Simulation summary

formula	case	method	remark	per-molecule reaction energy ΔEr (from the uncoated surface and gaseous reactant, ΔEr < 0 favorable) [eV]
Au(111) (clean surface)	ordered monolayer of the thiol C6HF5S (R-SH → RS* + ½ H2, R = pentafluorophenyl), 3.92 molecules per square nanometre, with 2 in the computational cell	r²SCAN+rVV10 on rev-vdW-DF2 geometries	not checked against measurements; without the metal adatoms that real thiolates bind; without the herringbone reconstruction	-0.87